Computed values

Measurements on Ga2O3 (C2/m) at ambient pressure find a band gap of 4.9 eV (bulk). According to B1WC, gallia [R-3] (P = 6 GPa) has a calculated energy band gap of 4.62 eV. According to r2SCAN, Mg₂PbSb₄Si [I-4] has a calculated energy band gap of 0.37 eV. At the HSE06 level, Ge₂PbS₆ [Fdd2] (remark: doubtful: the result may owe much to the strain of another method's geometry) shows a calculated energy band gap of 1.35 eV. According to B1WC, ordered Mg₀.₅Cd₀.₂₅Zn₀.₂₅Se [R3m] (at the lattice parameters of Mg₂CdZnS₄) has a calculated energy band gap of 2.61 eV.